Simulation summary

one-shot HSE06 on r2SCAN+rVV10 orbitals and geometries predicts that a free-standing HfO2 slab (parent phase: monoclinic P21/c, orientation: (001), cation layers: 8) (O → 2 F substitution, 2 per 26 Å² on each side) (remark: this method missed its lab check; the k-mesh can miss a band edge) has an ionization energy from the bulk VBM averaged over both surfaces of 10.22 eV.
one-shot HSE06 on r2SCAN+rVV10 orbitals and geometries predicts that an unsupported 4-cation-layer (111) slab cleaved from ferroelectric o-ZrO2 (Pca21) (bare slab, polar direction along c) (remark: this method missed its lab check; the k-mesh can miss a band edge) has a bulk-based ionization potential (IP) of the positive polar face of 7.64 eV and a bulk-referenced ionization potential of the negatively polarized surface of 8.71 eV.
r2SCAN+rVV10 gives a vacuum-separated Hf0.5Zr0.5O2 (101) slab containing 5 cation planes and constructed from the tetragonal structure (space group P42/nmc) (cations ordered in alternating Hf and Zr planes, 1 HCl added to each face of the 45 Å² surface cell, Miller indices for a 3.6 × 3.6 × 5.2 Å cell) (remark: the same calculation in HSE06 missed its lab check; sensitive to the arrangement of H; the k-mesh can miss a band edge) an ionization energy from the bulk VBM averaged over both surfaces of 8.14 eV.
r2SCAN+rVV10 predicts that a substrate-free TiO2 film (tetragonal rutile, P42/mnm) with (001) orientation and 10 layers of cations (2 adsorbed H2O per face in a 2×2 cell (84 Å²)) (remark: not checked against measurements; sensitive to the arrangement of H; the k-mesh can miss a band edge) has an energy from the valence band maximum to the vacuum level (average of both surfaces) of 7.22 eV, an electron affinity χ (two-surface average) of 4.69 eV and a calculated band-gap energy (counting any surface states) of 2.5 eV.